DFT results

When neutral antisite Ga on the Te sublattice (Ga_Te) (next to 6 Ga) in In2Ga2STe3 (R3m, no. 160) (32-atom supercell, referenced to the pure elements) is calculated with DFT (r2SCAN) (remark: doubtful), the defect formation enthalpy ΔHf is 0.93 eV.